Si$_3$N$_4$/Al$_{0.25}$Ga$_{0.75}$N stack with interfaces on the polar Al$_{0.25}$Ga$_{0.75}$N faces, N atom (bonded to 3 Ga at 1.84 to 1.85 Å; 0.0 Å from the defect's centre; 1.0 Å into the Al0.25Ga0.75N from the interface at the N face (000-1) of Al0.25Ga0.75N) at an N dangling bond (backed by three Ga) (charge -1; 1.0 Å into the Al0.25Ga0.75N from the interface at the N face (000-1) of Al0.25Ga0.75N) in a stack / HSE (remark: one small model of the interface) / nitrogen partial atomic charge (IAO scheme, ground state) -0.93 e
Al$_2$O$_3$ on (0001) Al$_{0.25}$Ga$_{0.75}$N, N atom (bonded to 1 Al at 1.90 Å and 3 Ga at 1.96 to 1.97 Å; 3.5 Å from the defect's centre; 3.5 Å into the Al0.25Ga0.75N from the interface at the N face (000-1) of Al0.25Ga0.75N) at an N dangling bond (backed by three Ga) with S in place of the N (charge 0; 0.5 Å into the Al0.25Ga0.75N from the interface at the N face (000-1) of Al0.25Ga0.75N) in a stack / HSE (remark: one small model of the interface; the glass has partly ordered) / nitrogen partial atomic charge (IAO scheme, ground state) -0.90 e